[HSE06 on r2SCAN geometries] amorphous oxide with a metal composition of In:Ga:Zn = 2:1:1, O atom (bonded to 1 In, 1 Ga and 2 Zn at 1.92 to 2.26 Å), quenched structure 3, no defects (remark: such values missed their lab check; a learned potential made the glass): C_Q(¹⁷O) = 3.19 MHz